First-principles data

LDA predicts that Mg-doped polar orthorhombic ZrO2 (Pca2₁) with Mg on 3.12% of cation sites and charge-compensating vacancies on 1.56% of O sites (film orientation (001), biaxial strain +3%, alloy model: one Zr31MgO63 SQS, domain state: single, tensor axes: 1 = long axis, 3 = P direction from the fluorite reference) (remark: not checked against measurements) has an elastic constant C44 of 74 GPa, an elastic constant C55 of 60 GPa and an elastic constant C66 of 89 GPa.
LDA predicts that In-doped polar orthorhombic Hf0.5Zr0.5O2 (Pca2₁) with In on 12.5% of cation sites and charge-compensating vacancies on 3.12% of O sites (stress-free, one Hf14Zr14In4O62 SQS, monodomain, 1 = long axis, 3 = polarization direction with fluorite as the nonpolar reference) (remark: not checked against measurements; the polar phase is strongly distorted) has an elastic constant C44 of 64 GPa, an elastic constant C55 of 55 GPa and an elastic constant C66 of 91 GPa.
HSE06 gives Sm-doped polar orthorhombic HfO2 (Pca2₁) with Sm on 18.8% of cation sites and charge-compensating vacancies on 4.69% of O sites (stress-free, one Hf26Sm6O61 SQS, monodomain, 1 = long axis, 3 = polarization direction with fluorite as the nonpolar reference) (remark: not checked against measurements; the polar phase is strongly distorted) an elastic constant C44 of 79 GPa, an elastic constant C55 of 62 GPa and an elastic constant C66 of 77 GPa.
r2SCAN+rVV10 gives Pca21-phase Hf0.5Zr0.5O2 doped with 12.5% Y and 6.25% Ge (cation-site basis) and containing 3.12% compensating O vacancies (O-site basis) (stress-free, one Hf13Zr13Y4Ge2O62 SQS, monodomain, 1 = long axis, 3 = polarization direction with fluorite as the nonpolar reference) (remark: not checked against measurements) an elastic constant C44 of 63 GPa, an elastic constant C55 of 66 GPa and an elastic constant C66 of 96 GPa.
PBEsol gives polar orthorhombic (Pca21) ZrO2 with Te on 12.5% of the cation sites (stress-free, one quasi-random Zr28Te4O64 cell, single domain, axis 1 the long one and 3 along the polarization as counted from fluorite) (remark: not checked against measurements) an elastic constant C44 of 81 GPa, an elastic constant C55 of 84 GPa and an elastic constant C66 of 104 GPa.
PBEsol gives Mg-doped polar orthorhombic HfO2 (Pca2₁) with Mg on 6.25% of cation sites and charge-compensating vacancies on 3.12% of O sites (film orientation (111), biaxial strain 0%, alloy model: one Hf30Mg2O62 SQS, domain state: single, tensor axes: 1 = long axis, 3 = P direction from the fluorite reference) (remark: not checked against measurements) an elastic constant C44 of 77 GPa, an elastic constant C55 of 79 GPa and an elastic constant C66 of 105 GPa.
PBEsol gives polar orthorhombic (Pca21) Hf0.5Zr0.5O2 with Ce on 6.25% of the cation sites (film orientation (001), biaxial strain +2%, alloy model: one Hf15Zr15Ce2O64 SQS, domain state: single, tensor axes: 1 = long axis, 3 = P direction from the fluorite reference) (remark: not checked against measurements) an elastic constant C44 of 79 GPa, an elastic constant C55 of 64 GPa and an elastic constant C66 of 97 GPa.
PBEsol gives polar orthorhombic (Pca21) HfO2 with Ti on 12.5% of the cation sites (film orientation (111), biaxial strain -2%, alloy model: one Hf28Ti4O64 SQS, domain state: single, tensor axes: 1 = long axis, 3 = P direction from the fluorite reference) (remark: not checked against measurements) an elastic constant C44 of 88 GPa, an elastic constant C55 of 97 GPa and an elastic constant C66 of 138 GPa.
r2SCAN+rVV10 gives polar orthorhombic (Pca21) ZrO2 with Ti on 12.5% of the cation sites (stress-free, one Zr28Ti4O64 SQS, monodomain, 1 = long axis, 3 = polarization direction with fluorite as the nonpolar reference) (remark: not checked against measurements) an elastic constant C44 of 79 GPa, an elastic constant C55 of 70 GPa and an elastic constant C66 of 114 GPa.
PBEsol predicts that Sr-doped polar orthorhombic Hf0.5Zr0.5O2 (Pca2₁) with Sr on 3.12% of cation sites and charge-compensating vacancies on 1.56% of O sites (film orientation (001), biaxial strain +1%, alloy model: one Zr16Hf15SrO63 SQS, domain state: single, tensor axes: 1 = long axis, 3 = P direction from the fluorite reference) (remark: not checked against measurements) has an elastic constant C44 of 80 GPa, an elastic constant C55 of 73 GPa and an elastic constant C66 of 104 GPa.
r2SCAN+rVV10 gives Pca2₁ ZrO2 with Sr on 3.12% and W on 3.12% of the cation sites (stress-free, one Zr30SrWO64 SQS, monodomain, 1 = long axis, 3 = polarization direction with fluorite as the nonpolar reference) (remark: not checked against measurements) an elastic constant C44 of 83 GPa, an elastic constant C55 of 82 GPa and an elastic constant C66 of 118 GPa.
r²SCAN predicts that Ba-doped polar orthorhombic ZrO2 (Pca2₁) with Ba on 6.25% of cation sites and charge-compensating vacancies on 3.12% of O sites (film orientation (001), biaxial strain 0%, alloy model: one Zr30Ba2O62 SQS, domain state: single, tensor axes: 1 = long axis, 3 = P direction from the fluorite reference) (remark: not checked against measurements) has an elastic constant C44 of 79 GPa, an elastic constant C55 of 68 GPa and an elastic constant C66 of 91 GPa.
PBEsol predicts that Pca2_1 ZrO2:Ge with 3.12% Ge on the cation sublattice and 1.56% uncompensated O vacancies on the O sublattice (stress-free, one Zr31GeO63 SQS, monodomain, 1 = long axis, 3 = polarization direction with fluorite as the nonpolar reference) (remark: not checked against measurements) has an elastic constant C44 of 78 GPa, an elastic constant C55 of 78 GPa and an elastic constant C66 of 108 GPa.
r²SCAN predicts that polar orthorhombic (Pca21) Hf0.5Zr0.5O2 with Ga on 6.25% of the cation sites and compensating vacancies on 1.56% of the O sites ((001) film at +1% biaxial strain, one quasi-random Hf15Zr15Ga2O63 cell, single domain, axis 1 the long one and 3 along the polarization as counted from fluorite) (remark: not checked against measurements) has an elastic constant C44 of 74 GPa, an elastic constant C55 of 52 GPa and an elastic constant C66 of 89 GPa.
r²SCAN gives Pca2₁ ZrO2 with In on 3.12% and Nb on 3.12% of the cation sites (stress-free, one Zr30InNbO64 SQS, monodomain, 1 = long axis, 3 = polarization direction with fluorite as the nonpolar reference) (remark: not checked against measurements) an elastic constant C44 of 84 GPa, an elastic constant C55 of 81 GPa and an elastic constant C66 of 118 GPa.
r2SCAN+rVV10 predicts that polar orthorhombic (Pca21) HfO2 with Fe on 6.25% of the cation sites and compensating vacancies on 1.56% of the O sites (stress-free, one quasi-random Hf30Fe2O63 cell, single domain, axis 1 the long one and 3 along the polarization as counted from fluorite) (remark: not checked against measurements) has an elastic constant C44 of 86 GPa, an elastic constant C55 of 82 GPa and an elastic constant C66 of 125 GPa.
PBEsol predicts that polar orthorhombic (Pca21) Hf0.5Zr0.5O2 with Y on 12.5% of the cation sites and compensating vacancies on 3.12% of the O sites ((111) film at -2% biaxial strain, one quasi-random Hf14Zr14Y4O62 cell, single domain, axis 1 the long one and 3 along the polarization as counted from fluorite) (remark: not checked against measurements) has an elastic constant C44 of 71 GPa, an elastic constant C55 of 69 GPa and an elastic constant C66 of 98 GPa.
r²SCAN predicts that polar orthorhombic (Pca21) ZrO2 with Er on 6.25% of the cation sites and compensating vacancies on 1.56% of the O sites ((001) film at 0% biaxial strain, one quasi-random Zr30Er2O63 cell, single domain, axis 1 the long one and 3 along the polarization as counted from fluorite) (remark: not checked against measurements) has an elastic constant C44 of 80 GPa, an elastic constant C55 of 72 GPa and an elastic constant C66 of 107 GPa.
PBEsol gives Be-doped polar orthorhombic HfO2 (Pca2₁) with Be on 3.12% of cation sites and charge-compensating vacancies on 1.56% of O sites (stress-free, one Hf31BeO63 SQS, monodomain, 1 = long axis, 3 = polarization direction with fluorite as the nonpolar reference) (remark: not checked against measurements) an elastic constant C44 of 86 GPa, an elastic constant C55 of 82 GPa and an elastic constant C66 of 121 GPa.
HSE06 predicts that Pca2₁ ZrO2 with In on 3.12% and Ta on 3.12% of the cation sites (stress-free, one Zr30InTaO64 SQS, monodomain, 1 = long axis, 3 = polarization direction with fluorite as the nonpolar reference) (remark: not checked against measurements) has an elastic constant C44 of 89 GPa, an elastic constant C55 of 80 GPa and an elastic constant C66 of 120 GPa.
r2SCAN+rVV10 gives polar orthorhombic (Pca21) ZrO2 with Si on 6.25% of the cation sites, with the dopants filling adjacent cation planes in turn, normal to the polar phase's b axis (stress-free, Zr30Si2O64 cell, single domain, axis 1 the long one and 3 along the polarization as counted from fluorite) (remark: not checked against measurements) an elastic constant C44 of 75 GPa, an elastic constant C55 of 61 GPa and an elastic constant C66 of 99 GPa.
r²SCAN gives polar orthorhombic (Pca21) HfO2 with Cr on 6.25% of the cation sites and compensating vacancies on 1.56% of the O sites (stress-free, one quasi-random Hf30Cr2O63 cell, single domain, axis 1 the long one and 3 along the polarization as counted from fluorite) (remark: not checked against measurements) an elastic constant C44 of 92 GPa, an elastic constant C55 of 78 GPa and an elastic constant C66 of 126 GPa.
LDA predicts that polar orthorhombic (Pca21) HfO2 with Sc on 6.25% of the cation sites and compensating vacancies on 1.56% of the O sites (stress-free, one quasi-random Hf30Sc2O63 cell, single domain, axis 1 the long one and 3 along the polarization as counted from fluorite) (remark: not checked against measurements) has an elastic constant C44 of 89 GPa, an elastic constant C55 of 94 GPa and an elastic constant C66 of 131 GPa.
r2SCAN+rVV10 predicts that HfO2 (Pca2₁) ((011) film with ε_xx = ε_yy = +2% in the film plane, monodomain, index 1 for the long axis, index 3 for the polarization direction relative to fluorite) (remark: not checked against measurements) has an elastic constant C44 of 95 GPa, an elastic constant C55 of 79 GPa and an elastic constant C66 of 127 GPa.